Computed values

compound & space group & case & theory & remark & theoretical band gap [eV] & observed \\
\hline
ordered Mg₀.₅Zn₀.₅O & - & slab model of the (112̄0) surface, roughly 8 Å in thickness, a {110} face of the cubic parent, outermost magnesium substituted with tin & r2SCAN+rVV10 & - & 2.16 & - \\
Mg₁₂As₆BiP & R3̄m, #166 & - & GGA-PBEsol & - & 0.00 & - \\
(110)-oriented zinc-blende GaP surface & - & 9.6 Å thick & PBE+D4 & - & 1.03 & bulk GaP (F-43m): band gap = 2.26 eV (approximate) \\
ScGaGeSiO₇ & P1, #1 & - & rSCAN & - & 4.60 & - \\
(110)-oriented fluorite-type Al₂Cu surface & - & 8.2 Å thick & GGA-PBEsol & - & 0.00 & bulk Al2Cu (Al2Cu type, I4/mcm): band gap = 0 eV (a metal, no gap) \\
InAlS3 & R3c & - & PBE+D3 & - & 1.39 & - \\
WSeTe & P3̄m1, #164 & 2D sheet, N = 2 layers & rev-vdW-DF2 & - & 1.13 & - \\
ordered Ga₀.₈Al₀.₂P & Imm2, #44 & - & HSE06@PBE & - & 2.30 & - \\
(010)-oriented AlTaN₂O surface & Cc, #9 & 12.2 Å thick & r²SCAN & - & 1.77 & - \\
ordered HgTe₀.₅Se₀.₅ & P4̄m2, #115 & - & DFT-LDA & - & 0.00 & - \\
(100)-oriented WTaO₄ surface & P4̄2₁m, #113 & 9.9 Å thick & r²SCAN & doubtful: so small a gap may close between the k-points & 0.02 & - \\
rock-salt TaC & Fm-3m & (001) surface, 4.5 Å film & RPBE & - & 0.00 & - \\
(112̄0)-oriented CdAs₂O₆ surface & P3̄1m, #162 & 4.9 Å thick & GGA-PBEsol & - & 2.33 & - \\
MgHgZnS3 & P3m1 & (11-20) surface, 4.0 Å film & HSE06@PBE & - & 3.85 & - \\
ordered Zr₀.₇₅Ti₀.₂₅Se₂ & Pmm2, #25 & - & HSE03 & doubtful: differences from other cells or methods may come from unequal k-meshes, smearings or other settings & 0.92 & - \\
Cr₃B₄ & Immm, #71 & - & GGA-PBEsol & - & 0.00 & band gap = 0 eV (metallic, no gap) \\
(100)-oriented In₅N₂P₂As surface & I4̄m2, #119 & 3.9 Å thick & GGA-PBEsol & - & 0.33 & - \\
WMo₃S₅Se₃ & Pm, #6 & - & GW (G0W0@PBE) & - & 1.26 & - \\
(100)-oriented Bi₂OSe₂ surface & P4/nmm, #129 & 4.0 Å thick & GGA-PBE & - & 1.08 & - \\
(001)-oriented PdAu₄ surface & C2/m, #12 & 18.0 Å thick & GGA-PBEsol & - & 0.00 & - \\
CuNi3 & Pm-3m & (111) surface, 6.0 Å film & GGA-PBE & - & 0.00 & - \\
Cd4Te3Se & Pm-3m & - & GGA-PBEsol & - & 0.00 & - \\
Li₄TaBiNb₂O₁₂ & C2, #5 & - & HSE & - & 2.81 & - \\
GaN & - & slab model of the (110) surface, ca. 11 Å thick, outermost gallium exchanged for aluminum & PBE0@PBE & - & 3.65 & - \\